Computed values

Calculations on an O atom (bonded to 2 In and 1 Zn at 1.91 to 2.19 Å) in low-density non-crystalline InGaZnO₄ (mass density 4.75 g/cm³) (defect-free quenched configuration #6) with LAK on r2SCAN geometries (remark: such values missed their lab check; a learned potential made the glass) yield a ¹⁷O quadrupole coupling C_Q (eQV_zz/h) of 3.69 MHz.